PBEsol run on Sc2RuFeO6 (space group P4/mmm, #123) finished: total magnetic moment per atom = 0.32 μB per atom
HSE06 run on CoAgCu2 (space group Pmm2, #25) finished: total magnetic moment per atom = 0.50 μB per atom
r2SCAN run on Zr2CrMnCo2 (space group Cmcm, #63) (remark: doubtful: it relaxed to a cell whose proportions differ from the given one's by over 8%) finished: total magnetic moment per atom = 1.11 μB per atom
vdW-DF2 run on FePt3Ni4 (space group Immm, #71) finished: total magnetic moment per atom = 0.87 μB per atom
PBEsol+U run on double perovskite Ca2MnWO6 finished: total magnetic moment per atom = 0.50 μB per atom
PBEsol run on FeNi2Ga (space group P4/mmm, #123), at p = 2.5 GPa finished: total magnetic moment per atom = 0.76 μB per atom; vs measured: FeNi2Ga (orthorhombic martensite) at ambient pressure: saturation moment per atom 0.792 μB (5 K)
TASK run on MnCo2Al2Ga2 (space group P-4m2, #115) finished: total magnetic moment per atom = 0.47 μB per atom
HSE06 run on Cr3AgSe8 (space group C2/m, #12) finished: total magnetic moment per atom = 0.30 μB per atom
PBEsol run on Fe4Co2PdNi (space group P4mm), +2% uniaxial strain along [110] finished: total magnetic moment per atom = 1.93 μB per atom
LDA run on CrPt2In (space group P4/mmm), +1.2% biaxial strain in the (001) plane finished: total magnetic moment per atom = 0.00 μB per atom
PBEsol run on Zr2TaMn3 (space group P4/mmm, #123), ε = +1.6% along [001], all other strain components zero (remark: doubtful) finished: total magnetic moment per atom = 0.00 μB per atom
r2SCAN run on Fe14AlSn (space group Cmmm, #65) finished: total magnetic moment per atom = 2.29 μB per atom
PBEsol run on Sc2MnPt9 (space group I4/mmm), I4/mmm order with 67% unlike pairs (remark: not the ground state) finished: total magnetic moment per atom = 0.34 μB per atom
PBEsol+SOC run on K2RuCl6 (space group P-3m1, #164) finished: total magnetic moment per atom = 0.22 μB per atom
HSE06 run on Ti3WRu3Co (space group P4mm) finished: total magnetic moment per atom = 0.24 μB per atom
LDA run on Zn4NiMnGa2 (space group P4/mmm, #123) (remark: not the ground state) finished: total magnetic moment per atom = 0.42 μB per atom
r2SCAN run on FePdMg2N (space group P4/mmm, #123) finished: total magnetic moment per atom = 0.61 μB per atom
r2SCAN run on Fe3Cd2B2 (space group Cmmm, #65), at the lattice parameters of Fe3Al2B2 finished: total magnetic moment per atom = 0.72 μB per atom
mBJ run on Ba3HfMn2O9 (space group P-3m1, #164), +3% [0001]/[11-20] shear strain finished: total magnetic moment per atom = 0.00 μB per atom
WC run on Ta5Mn4Co (space group P4/mmm), at 16 GPa finished: total magnetic moment per atom = 0.15 μB per atom
r2SCAN run on LaMnSiN (space group P4/nmm, #129), -2.4% [001] uniaxial strain finished: total magnetic moment per atom = 0.52 μB per atom
PBEsol run on Fe6Co5Ni (space group Immm) finished: total magnetic moment per atom = 2.13 μB per atom
r2SCAN run on Sr2CuSb2O8 (space group C2/m, #12), at the lattice parameters of Sr2CuP2O8 (remark: doubtful: two programs disagree under PBEsol) finished: total magnetic moment per atom = 0.08 μB per atom
rMS-RPBEl run on MoVS2Se2 (space group P-6m2) finished: total magnetic moment per atom = 0.16 μB per atom
HSE06 run on Cd2CuC10N4O8H14Cl4 (space group P-1, #2) finished: total magnetic moment per atom = 0.02 μB per atom
PBEsol run on Co2Pt (space group Cmcm, #63), -1.2% [100] uniaxial strain finished: total magnetic moment per atom = 1.28 μB per atom
r2SCAN run on CrIr3 (space group Pm-3m, #221), -0.75% [111] uniaxial strain finished: total magnetic moment per atom = 0.33 μB per atom
r2SCAN run on CrMo4Ni (space group P3m1, #156) (remark: doubtful: the run may have ended in a false, metastable or unconverged electronic or spin state) finished: total magnetic moment per atom = 0.00 μB per atom
r2SCAN run on CeLi2In (space group Fm-3m, #225) finished: total magnetic moment per atom = 0.27 μB per atom
HSEsol run on Ag2MoBr6 (space group R-3, #148), +1% [11-20] uniaxial strain finished: total magnetic moment per atom = 0.22 μB per atom
PBEsol+SOC run on Mn3Sn (space group Fm-3m) (remark: not the ground state) finished: total magnetic moment per atom = 2.39 μB per atom
optB88-vdW run on MnFe8Co3Pd4 (space group P4mm, #99) finished: total magnetic moment per atom = 1.70 μB per atom